Computed values

formula	symmetry	functional	result
PuBr₂Cl₅	#12	r2SCAN+rVV10	c-axis hole mass mh,c 1.3 m₀
CoSnF4	C2	hybrid DFT (HSE06)	magnitude of the largest Co magnetic moment within atomic spheres 2.63 μB
GaRh₃CaSi	#187	DFT (r2SCAN)	absorption cross section per particle volume (C_abs/V) for a small sphere immersed in water, 400 to 700 nm 23 μm²/μm³; absorption cross section per particle volume (C_abs/V) for a small sphere immersed in water, 700 to 1350 nm 4.3 μm²/μm³
ZnAl4O7	C2/c	DFT (r2SCAN)	single-crystal elastic constant C46 20.9 GPa